{"compound": "germanium monoxide (GeO)", "space_group": "P4/nmm", "system": "isolated sheet, 5-layer", "method": "HSE06@PBE", "calculated electronic band gap [eV]": 1.7}
{"compound": "TaPtSi₂ (tantalum platinum silicide)", "space_group": "Pmn2₁", "system": "(100) face, film thickness 5.2 Å", "method": "revPBE", "E_vac − EF [eV]": 4.6}
{"compound": "α′-gallium(III) sulfide", "space_group": "Cc", "system": "(010) face, film thickness 6.4 Å", "method": "HSE06@PBE", "EA [eV]": 3.6}
{"compound": "Ce₂ZrO₆ (cerium zirconium oxide)", "space_group": "P-3m1", "system": "(10-10) face, film thickness 6.6 Å", "method": "GGA-PBE", "surface energy σ [J m-2]": 1.1}
{"compound": "Ir2Pd", "space_group": "I4/mmm", "system": "neutral Ir vacancy, 27-atom cell", "method": "rev-vdW-DF2", "DOS within ~0.4 eV of EF [states/eV per atom]": 1.215}
{"compound": "NbSnS₄ (niobium tin sulfide)", "space_group": "P3m1", "method": "r2SCAN+D3(BJ)", "DOS within ~0.4 eV of EF [states/eV per atom]": 0.317}
{"compound": "rhodium metal (Rh)", "system": "(001) face, film thickness 23.0 Å", "method": "GGA-PBE", "DOS within ~0.2 eV of EF [states/eV per atom]": 1.465}
{"compound": "orthorhombic platinum silicide", "space_group": "Pnma", "system": "(010) face, film thickness 5.4 Å", "method": "LDA", "E_vac − EF [eV]": 4.9, "expt.": "PtSi (Pnma): work function = 4.97 eV"}
{"compound": "Hg3Zn3Se3Te2S", "space_group": "P31m", "method": "Stillinger-Weber (force field)", "compression modulus [GPa]": 61}
{"compound": "Ba₂AlSb (barium aluminum antimonide)", "system": "(010)-oriented film, thickness t ≈ 10 Å (ordered-cell indices)", "method": "GGA-PBEsol", "DOS within ~0.2 eV of EF [states/eV per atom]": 0.926}
{"compound": "VSn₂S₆ (vanadium tin sulfide)", "space_group": "C2/m", "method": "PBE+D3(BJ)", "ΔEf [eV/atom]": -0.6}
{"compound": "ordered In₀.₅Ga₀.₅S₀.₇₅Se₀.₂₅", "space_group": "P3m1", "system": "neutral V_In (next to 1 Ga and 3 Se), 32-atom simulation cell", "method": "LDA", "remark": "doubtful: the moment doesn't fit the electron count, so bands are partly filled on this k-mesh", "net spin magnetization integrated over the cell [μB]": 0.593, "largest on-site spin moment [μB]": 0.088}
{"compound": "VNiP (vanadium nickel phosphide)", "space_group": "F-43m", "system": "(110) face, film thickness 3.8 Å", "method": "GGA-PBEsol", "calculated electronic band gap [eV]": 0.0}
{"compound": "WHfTi₂O₈ (tungsten hafnium titanium oxide)", "space_group": "P2", "method": "MACE-MPA-0 (machine-learned potential)", "volume per atom [Å³/atom]": 13}
{"compound": "ordered Hf₀.₅Ti₀.₅N", "space_group": "P4/mmm", "system": "neutral Hf_Ti, 32-atom simulation cell", "method": "GGA-PBEsol", "average outward displacement of the defect's nearest neighbors [angstrom]": 0.022, "maximum displacement of a host atom from its unrelaxed position [angstrom]": 0.055}
{"compound": "GaAl4P5", "space_group": "Cm", "system": "neutral Cu interstitial, 30-atom cell", "method": "r²SCAN", "remark": "doubtful", "net spin magnetization integrated over the cell [μB]": 0.269, "largest on-site spin moment [μB]": 0.028}